Simulation summary

[r2SCAN on HSE06 geometries] cubic diamond (carbon), Ag_C, charge -2, spin 1/2, about Cs symmetry, nucleus: C with 3 C at 1.47 to 1.49 Å and 1 Ag at 1.90 Å, 3.05 Å from the atom with the most spin, mean of 2 alike (remark: in a test radical the isotropic part was over 25% off the all-electron value): ¹³C Fermi contact term a = 8.51 MHz, b(¹³C) (where A∥ = a + 2b) = 9.21 MHz
[r2SCAN on HSE06 geometries] 4H-SiC in P63mc, Pt on Si's site, 4H polytype, charge 0, spin 1, on the hexagonal site of Si, about Cs symmetry, nucleus: C with 3 Si at 1.85 to 1.90 Å and 1 Pt at 2.03 Å, 2.03 Å from the atom with the most spin, mean of 2 alike (remark: the ground state is unsure; in a test radical the isotropic part was over 25% off the all-electron value): ¹³C Fermi contact term a = 7.09 MHz, b(¹³C) (where A∥ = a + 2b) = 4.64 MHz